Calculated properties

Task: estimate the r²SCAN on HSE06 geometries result for the Ti-O pair (Ti_Hf–O_i) in m-hafnium oxide (charge +1, spin 1/2, about C1 symmetry, nucleus: Hf with 8 O at 2.04 to 2.75 Å, 2.75 Å from the atom with the most spin).
Answer: Voronoi spin population of the atom -0.002 electrons

Task: estimate the HSE06 result for a vanadium substitutional in Ge (germanium) (at the measured lattice, charge -1, spin 1, about Td symmetry, nucleus: Ge with 4 Ge at 2.45 Å, 8.0 Å from the atom with the most spin, mean of 12 alike).
Answer: Voronoi spin population of the atom -0.003 electrons and PAW-sphere p spin population of the atom -0.002 electrons

Q: What does PBEsol on HSE06 geometries give for the Mg-H pair (Mg_Ga–H_i) in GaP (gallium phosphide) (charge -1, spin 1/2, about Cs symmetry, nucleus: Ga with 4 P at 2.37 to 2.49 Å, with the most spin) (remark: this charge is never the stable one)?
A: The Voronoi spin population of the atom is 0.182 electrons.

Task: estimate the HSE06 result for the C-Sr pair (C_O–Sr_Hf) in HfZrO4 (HZO) (Pc) (polar orthorhombic phase, Hf and Zr in alternate (001) planes, charge +1, spin 1/2, on the O site with 2 Hf and 2 Zr at a mean 2.19 Å, about C1 symmetry, nucleus: Hf with 6 O at 2.04 to 2.18 Å and 1 C at 2.36 Å, 2.36 Å from the atom with the most spin) (remark: this charge is never the stable one).
Answer: Voronoi spin population of the atom 0.051 electrons, PAW-sphere p spin population of the atom 0.002 electrons and integrated d spin density inside the atomic PAW sphere 0.044 electrons

Task: estimate the PBEsol on HSE06 geometries result for the Nb-Sr pair (Nb_Zr–Sr_Zr) in monoclinic zirconia (charge -2, spin 1/2, about C1 symmetry, nucleus: Nb with 7 O at 1.94 to 2.29 Å, part of the defect and with the most spin).
Answer: Voronoi spin population of the atom 0.625 electrons

Q: What does r²SCAN on HSE06 geometries give for the complex formed by substitutional Sc on the Si site and substitutional vanadium on the Si site in 4H-silicon carbide (P63mc) (4H polytype, charge +1, spin 1/2, on the quasi-cubic site of Si and the quasi-cubic site of Si, about C1 symmetry, nucleus: C with 3 Si at 1.86 to 1.88 Å and 1 Sc at 2.17 Å, with the most spin)?
A: The Voronoi spin population of the atom is 0.509 electrons.

Task: estimate the PBEsol on HSE06 geometries result for the Au-Bi pair (Au_Si–Bi_Si) in Si (silicon) (charge +1, spin 3/2, about C3v symmetry, nucleus: Si with 4 Si at 2.35 to 2.36 Å, 5.69 Å from the atom with the most spin, mean of 3 alike) (remark: the ground state is unsure; not a gapped ground state in this method).
Answer: Voronoi spin population of the atom 0.037 electrons

Task: estimate the DD-PBE0 on HSE06 geometries result for the Zr-vacancy pair (Zr_La–Va_O) in A-type lanthanum oxide (charge +2, spin 1/2, on the O site with 4 La at a mean 2.39 Å, about C3v symmetry, nucleus: La with 6 O at 2.36 to 2.65 Å, with the most spin, mean of 3 alike).
Answer: Voronoi spin population of the atom 0.198 electrons

Q: What does DD-PBE0 on HSE06 geometries give for the C-vacancy pair (C_As–Va_As) in GaAs (gallium arsenide) (charge -1, spin 1/2, about C1 symmetry, nucleus: Ga with 4 As at 2.45 to 2.48 Å, 4.09 Å from the atom with the most spin) (remark: this charge is never the stable one)?
A: The Voronoi spin population of the atom is 0.029 electrons.

Q: What does DD-PBE0 on HSE06 geometries give for substitutional Re on the Si site in β-silicon nitride (charge +1, spin 1, about Cs symmetry, nucleus: Re with 4 N at 1.85 to 1.94 Å, part of the defect and with the most spin)?
A: The Voronoi spin population of the atom is 1.345 electrons.

Task: estimate the DD-PBE0 on HSE06 geometries result for substitutional Ca on the Ga site in β-gallium oxide (C2/m) (charge +1, spin 1, on the Ga site with 6 O at a mean 2.00 Å, about C1 symmetry, nucleus: Ga with 4 O at 1.81 to 1.88 Å, 3.59 Å from the atom with the most spin).
Answer: Voronoi spin population of the atom -0.005 electrons

Task: estimate the DD-PBE0 on HSE06 geometries result for Mn on Hf's site in HfSiO4 (I41/amd) (charge +1, spin 2, about Cs symmetry, nucleus: Mn with 6 O at 1.89 to 2.10 Å, part of the defect and with the most spin) (remark: the ground state is unsure).
Answer: Voronoi spin population of the atom 3.129 electrons

Task: estimate the HSE06 result for In on the P site in InP (indium phosphide) (charge +1, spin 3/2, about Td symmetry, nucleus: In with 4 P at 2.55 to 2.57 Å, 6.49 Å from the atom with the most spin, mean of 12 alike).
Answer: Voronoi spin population of the atom 0.013 electrons, PAW-sphere s spin population of the atom 0.003 electrons, PAW-sphere p spin population of the atom 0.010 electrons and integrated d spin density inside the atomic PAW sphere 0.004 electrons

Q: What does r²SCAN on HSE06 geometries give for substitutional Cr on the Si site in zinc blende SiGe (F-43m) (an ordered alloy, charge 0, spin 1, about Td symmetry, nucleus: Si with 4 Ge at 2.40 Å, 7.86 Å from the atom with the most spin, mean of 12 alike) (remark: may be spin-contaminated)?
A: The Voronoi spin population of the atom is -0.009 electrons.

Q: What does DD-PBE0 on HSE06 geometries give for the Hf-Zr pair (Hf_Y–Zr_Y) in cubic yttrium oxide (charge +1, spin 1/2, on the Y site with 6 O at a mean 2.28 Å and the Y site with 6 O at a mean 2.28 Å, about C1 symmetry, nucleus: Y with 6 O at 2.23 to 2.44 Å, 3.82 Å from the atom with the most spin)?
A: The Voronoi spin population of the atom is 0.130 electrons.

Q: What does r²SCAN on HSE06 geometries give for the S-O pair (S_O–O_i) in low quartz (silica) (charge +1, spin 1/2, about C1 symmetry, nucleus: Si with 3 O at 1.57 to 1.59 Å and 1 S at 2.17 Å, 2.17 Å from the atom with the most spin)?
A: The Voronoi spin population of the atom is 0.000 electrons.

Task: estimate the PBEsol on HSE06 geometries result for interstitial H in ZrSiO4 (I41/amd) (charge 0, spin 1/2, about C1 symmetry, nucleus: Si with 4 O at 1.60 to 1.69 Å, 3.87 Å from the atom with the most spin) (remark: this charge is never the stable one).
Answer: Voronoi spin population of the atom 0.001 electrons

Q: What does HSE06 give for the F-In pair (F_O–In_Sn) in tetragonal rutile tin dioxide (charge +1, spin 1/2, about Cs symmetry, nucleus: Sn with 5 O at 2.00 to 2.06 Å and 1 F at 2.17 Å, 3.91 Å from the atom with the most spin)?
A: The Voronoi spin population of the atom is 0.000 electrons.

Task: estimate the HSE06 result for the F-Mg pair (F_O–Mg_Al) in θ-alumina (charge +1, spin 1/2, on the O site with 3 Al at a mean 1.83 Å and the Al site with 6 O at a mean 1.93 Å, about C1 symmetry, nucleus: F with 2 Al at 1.78 to 2.09 Å and 1 Mg at 2.13 Å, part of the defect, 3.11 Å from the atom with the most spin) (remark: HSE06, which gave the structure, may spread the hole too far).
Answer: Voronoi spin population of the atom -0.001 electrons